First-principles data

r²SCAN gives the (210) surface plane of zirconium silicide Zr3Si2 (P4/mbm) a surface formation energy of 2.23 J/m². r²SCAN predicts that the (331) surface of ScHfRuRh (F-43m) has a surface formation energy of 2.30 J/m². r²SCAN predicts that the (101) surface plane of strontium iron oxide SrFeO4 (I41/a) has a surface formation energy of 0.93 J/m². r²SCAN predicts that the (210) surface plane of Rh2O3(II)-type Al2O3 has a surface formation energy of 1.75 J/m². Measurements on Al2O3 (phase not stated) find a mean surface energy of 0.905 J/m² (polycrystal). r²SCAN+rVV10 predicts that the (001) surface plane of silver zinc gallium telluride AgZnGaTe3 (I-42d) has a surface formation energy of 0.48 J/m². r²SCAN predicts that the (12-1) surface plane of calcium iron tantalum oxide Ca2FeTaO6 (P21/m) has a surface formation energy of 1.12 J/m². r²SCAN predicts that the (102) surface of Fe5B3 (I4/mcm) has a surface formation energy of 2.56 J/m². r²SCAN predicts that the (110) surface of Ca2AgGa7 (P-4m2) has a surface formation energy of 0.87 J/m². r²SCAN predicts that the (100) surface of Sr5Bi2O2 (P4/mmm) (remark: may be polar) has a surface formation energy of 0.75 J/m². r²SCAN predicts that the (111) surface plane of intermetallic MnRhZn6 (Fm-3m) has a surface formation energy of 1.06 J/m². r²SCAN gives the (001) surface plane of intermetallic Ag2Au3Zn3 (Immm) a surface formation energy of 1.04 J/m². r²SCAN+rVV10 gives the (010) surface plane of intermetallic ZrRhCu2 (Pmmn) a surface formation energy of 2.08 J/m². GGA-PBEsol predicts that the (110) surface plane of magnesium nickel antimonide MgNi2Sb (Fm-3m) (spin-paired calculation) has a surface formation energy of 0.94 J/m². r²SCAN+rVV10 gives the (301) surface of Rb2HgSnTe4 (I-42m) a surface formation energy of 0.37 J/m². r²SCAN+rVV10 gives the (100) surface plane of KPbPS4 (Pnma) a surface formation energy of 0.24 J/m². r²SCAN predicts that the (10-11) surface plane of calcium niobium oxide Ca2Nb2O7 (P-31m) has a surface formation energy of 0.60 J/m². r²SCAN predicts that the (11-21) surface plane of epsilon carbide (Fe3C) has a surface formation energy of 2.20 J/m². r²SCAN gives the (011) surface plane of intermetallic Fe5Pt (Cmmm) a surface formation energy of 2.51 J/m². r²SCAN+rVV10 gives the (110) surface plane of Li2SiS3 (Cc) a surface formation energy of 0.52 J/m². r²SCAN predicts that the (001) surface plane of barium gallium arsenide Ba3Ga3As (Imm2) has a surface formation energy of 0.30 J/m². r²SCAN predicts that the (10-11) surface plane of tantalum molybdenum gallium carbide TaMo3Ga2C2 (P3m1) has a surface formation energy of 2.05 J/m². r²SCAN+rVV10 predicts that the (331) surface plane of potassium sodium antimonide KNa2Sb (Fm-3m) has a surface formation energy of 0.45 J/m². r²SCAN predicts that the (061) surface plane of intermetallic NdMg4Ga2 (Cmmm) has a surface formation energy of 0.96 J/m². r²SCAN gives the (01-12) surface plane of intermetallic Dy2Fe14Al3 (R3m) a surface formation energy of 2.04 J/m². r²SCAN predicts that the (321) surface plane of zirconium nickel tin antimonide Zr10NiSnSb4 (I422) (spin-paired calculation) has a surface formation energy of 1.61 J/m². r²SCAN gives the (20-21) surface of YMgAg (P-62m) a surface formation energy of 1.08 J/m². r²SCAN gives the (031) surface of Zr3TiSn4O12 (Pm) a surface formation energy of 0.86 J/m². r²SCAN gives the (0001) surface of YHfCoAs2 (P63mc) (no spin) (remark: may be polar) a surface formation energy of 1.69 J/m². r²SCAN+rVV10 gives the (102) surface plane of Te2O5 (P21) a surface formation energy of 0.92 J/m². r²SCAN gives the (0001) surface of YNbN2 (P63/mmc) a surface formation energy of 2.68 J/m². r²SCAN predicts that the (001) surface plane of barium molybdenum oxide Ba3MoO6 (P21/c) has a surface formation energy of 0.62 J/m². r²SCAN gives the (11-20) surface plane of intermetallic Y2Fe12Co5 (R-3m) a surface formation energy of 2.10 J/m².